all-amorphous HfO₂-on-SiO₂ stack, Hf atom (bonded to 5 O at 1.96 to 2.28 Å and 2 H at 2.00 to 2.33 Å; bonded to the added H; 1.5 Å into the amorphous HfO2 from the interface) at an O vacancy with added 2 H (charge 0; 0.6 Å into the amorphous HfO2 from the interface) in a stack; r2SCAN ΔSCF on HSE06 geometries (remark: atoms' shifts narrowly missed their lab check; one small model of the interface; includes a wider rearrangement of the stack; the frozen core made Hf's shifts 21% too large in test molecules); ΔBE (Hf 4f, same atom, with defect minus without): 0.13 eV